## ZrGeO4 (I41/amd), (110) surface, 7.1 Å film
r2SCAN+rVV10 results
ionisation energy: 8.00 eV

## W4MoS10 (R3m, no. 160), S-site As (As_S) (site 5 of 10), 1/30 substitution
HSE06+D3(BJ) results
substitution energy: 2.17 eV